HISS+SOC predicts that rhombohedral BaLiCuSi (space group R3m, No. 160) has an electronic DOS in a window of about ±0.2 eV centered on the Fermi energy of 0.245 states/eV per atom and a ⟨vF⟩ of 5.567 10⁵ m/s.

rSCAN predicts that cubic Ti6PdSb (space group Pm-3, No. 200) has an electronic DOS in a window of about ±0.2 eV centered on the Fermi energy of 0.939 states/eV per atom.

optB86b-vdW gives cubic RhGa (space group Pm-3m, No. 221) (constrained to the CoGa lattice) an electronic DOS in a window of about ±0.2 eV centered on the Fermi energy of 0.324 states/eV per atom, a ⟨vF⟩ of 5.625 10⁵ m/s, a direction-averaged ωp of 5.816 eV and an orientationally averaged ρλ figure of merit of 12.87 10⁻¹⁶ Ω m².

OFR2 gives rhombohedral Ta3Nb3Ir2 (space group R32, No. 155) an electronic DOS in a window of about ±0.2 eV centered on the Fermi energy of 0.508 states/eV per atom.

r²SCAN predicts that Sn4Se5 (space group I4/m) has an electronic DOS in a window of about ±0.2 eV centered on the Fermi energy of 0.459 states/eV per atom, a G_VRH of 18.79 GPa, a VRH Young's modulus of 49.40 GPa, a stiffness matrix element C11 of 80.97 GPa, a stiffness matrix element C12 of 26.33 GPa and a stiffness matrix element C13 of 24.36 GPa.

GGA-PBEsol gives trigonal AuSnBi (space group P3m1, No. 156) an electronic DOS in a window of about ±0.2 eV centered on the Fermi energy of 0.463 states/eV per atom and a ⟨vF⟩ of 10.76 10⁵ m/s.

v2-sregTM gives hexagonal ZnRh3 (space group P-6m2, No. 187) an electronic DOS in a window of about ±0.2 eV centered on the Fermi energy of 1.208 states/eV per atom and a ⟨vF⟩ of 3.235 10⁵ m/s.

r²SCAN gives orthorhombic ZrNbWPd (space group Immm, No. 71) (uniaxial strain ε = +2% along [010]) an electronic DOS in a window of about ±0.2 eV centered on the Fermi energy of 0.813 states/eV per atom, an energy relative to the unstrained structure of 3.225 meV/atom and a σ (uniaxial, tension positive) of 2.688 GPa.